Calculations on monoclinic Ti₃NiSi₄ (titanium nickel silicide) (Pm) (+1.5% strain along [001], no Poisson relaxation) with DFT-PBEsol yield a density of states within about 0.2 eV of the Fermi level of 0.590 states/eV per atom.
With DFT (LDA), we obtain for trigonal MoVS₃Te (P3m1) (ε_biax = +2.4% in the (0001) plane, all other strains zero) (remark: doubtful: the average over energy may be far from the value at the Fermi level itself, and can even change the other way) a density of states within about 0.2 eV of the Fermi level of 0.527 states/eV per atom and a spin polarisation near the Fermi level of -27.88 %.
With DFT-PBE, we obtain for orthorhombic TaNbV₂N₄ (tantalum niobium vanadium nitride) (Pmm2) (ε_biax = +3% in the (001) plane, all other strains zero) (remark: doubtful) a density of states within about 0.2 eV of the Fermi level of 0.110 states/eV per atom.
With rev-vdW-DF2, we obtain for orthorhombic Pd₂GeSi (Pmc2₁) (biaxial ε∥ = -3%, (001) plane) a density of states within about 0.2 eV of the Fermi level of 0.233 states/eV per atom.
Calculations on trigonal WMoC (tungsten molybdenum carbide) (P3m1) (-4.5% strain along [11̄00], no Poisson relaxation) with WC yield a density of states within about 0.2 eV of the Fermi level of 0.473 states/eV per atom, a mean Fermi velocity of 6.657 10⁵ m/s, an energy relative to the unstrained cell of 45.88 meV/atom and a uniaxial stress, positive in tension of -26.50 GPa.
Calculations on tetragonal Cd₂SSe (P4/nmm) with DFT (LDA) (remark: doubtful) yield a density of states within about 0.2 eV of the Fermi level of 0.150 states/eV per atom.
With DFT-PBEsol, we obtain for NiCo3 (Pm-3m) (remark: doubtful) a density of states within about 0.2 eV of the Fermi level of 1.089 states/eV per atom, a spin polarisation near the Fermi level of -72.21 %, a Young's modulus (Hill average) of 307.2 GPa, an elastic constant C11 of 333.2 GPa, an elastic constant C12 of 189.2 GPa and a Poisson's ratio (Hill average) of 0.284.
With DFT-PBE, we obtain for tetragonal Ba₃Hf₃Al₂ intermetallic (P4̄m2) a density of states within about 0.2 eV of the Fermi level of 1.230 states/eV per atom.